With r²SCAN+rVV10, we obtain for a neutral missing Te atom in CsAc<sub>2</sub>CuTeSe<sub>3</sub> in Cmcm a change in net spin moment caused by a single vacancy of 0.00 μB.
Calculations on Fe<sub>5</sub>SiN<sub>6</sub>(1 1 -2) in C2 with DFT (r2SCAN) yield a surface energy of 1.50 J m-2.